DFT results

According to r2SCAN-D4//ωB97X-D3(BJ), the gas-phase dissociative ionization e⁻ + Al(tBu)2 → Al(tBu) + tBu⁺ + 2 e⁻ (remark: not checked against measurements) has an Eth (thermochemical, 0 K) of 8.15 eV.
At the r2SCAN-D4//ωB97X-D3(BJ) level, the gas-phase dissociative electron attachment e⁻ + V(NH2)2 → V(NH2)⁻ + NH2 (remark: not checked against measurements) shows an Eth (thermochemical, 0 K) of 3.25 eV.
According to PBE0-D3(BJ)//ωB97X-D3(BJ), BeBr⁺ formation from gas-phase BeBr2 (e⁻ + BeBr2 → BeBr⁺ + Br + 2e⁻) (remark: not checked against measurements) has an Eth (thermochemical, 0 K) of 13.35 eV.
According to CCSD(T)//ωB97X-D3(BJ), the gas-phase dissociative electron attachment e⁻ + tBuI → tBu⁻ + I (parent molecule: tert-butyl iodide) (remark: not checked against measurements) has an Eth (thermochemical, 0 K) of 2.31 eV.
According to r2SCAN-D4//ωB97X-D3(BJ), the gas-phase dissociative ionization e⁻ + SiBr(NMe2) → SiBr⁺ + NMe2 + 2 e⁻ (remark: not checked against measurements) has an Eth (thermochemical, 0 K) of 11.18 eV.
According to r2SCAN-D4//ωB97X-D3(BJ), GeFCl2⁺ formation from gas-phase GeF2Cl2 (e⁻ + GeF2Cl2 → GeFCl2⁺ + F + 2e⁻) (remark: not checked against measurements) has an Eth (thermochemical, 0 K) of 14.06 eV.
At the B2GP-PLYP-D3(BJ)//ωB97X-D3(BJ) level, the appearance of Zn⁺ from gas-phase ZnF under electron impact (co-products: F + 2 e⁻) (remark: not checked against measurements) shows an Eth (thermochemical, 0 K) of 12.21 eV.
According to CCSD(T)//ωB97X-D3(BJ), Cl⁻ formation from gaseous ReCl2 by electron-induced ion-pair dissociation, leaving ReCl⁺ (remark: not checked against measurements) has an Eth (thermochemical, 0 K) of 8.82 eV.
At the ωB97M-V//ωB97X-D3(BJ) level, electron-induced heterolytic cleavage of gas-phase HfS into the Hf cation and the S anion (remark: not checked against measurements; includes a large, rough spin-orbit shift; spin-contaminated; an atom's spin-orbit lowering may be too small) shows an Eth (thermochemical, 0 K) of 10.20 eV.
According to ωB97M-V//ωB97X-D3(BJ), the gas-phase dissociative ionization e⁻ + InMe(NH2)2 → InMe(NH2)⁺ + NH2 + 2 e⁻ (remark: not checked against measurements) has an Eth (thermochemical, 0 K) of 9.38 eV.
According to CCSD(T)//ωB97X-D3(BJ), the Sn(SH)3⁺ + SH + 2e⁻ channel in electron ionization of gas-phase Sn(SH)4 (remark: not checked against measurements) has an Eth (thermochemical, 0 K) of 10.09 eV.
According to CCSD(T)//ωB97X-D3(BJ), the gas-phase EI fragmentation pathway C2H5Br + e⁻ → CH3CHBr + H⁺ + 2e⁻ (parent molecule: bromoethane) has an Eth (thermochemical, 0 K) of 17.78 eV.
According to ωB97M-V//ωB97X-D3(BJ), the gas-phase dissociative electron attachment e⁻ + SiH2(NHMe2) → SiH(NHMe2)⁻ (as loosely held pieces) + H (remark: not checked against measurements) has an Eth (thermochemical, 0 K) of 3.25 eV.
According to CCSD(T)//ωB97X-D3(BJ), the gas-phase ion-pair formation e⁻ + SiMe2(NH2) → SiMe2⁺ + NH2⁻ + e⁻ (remark: not checked against measurements) has an Eth (thermochemical, 0 K) of 10.52 eV.
According to r2SCAN-D4//ωB97X-D3(BJ), the HfO⁺ + OH + 2e⁻ channel in electron ionization of gas-phase HfO(OH) (remark: not checked against measurements) has an Eth (thermochemical, 0 K) of 12.74 eV.
At the r2SCAN-D4//ωB97X-D3(BJ) level, the gas-phase dissociative electron attachment e⁻ + ZrCl3(dmp) → ZrCl3 + dmp⁻ (dmp: 3-dimethylaminopropyl) (remark: not checked against measurements) shows an Eth (thermochemical, 0 K) of 3.64 eV.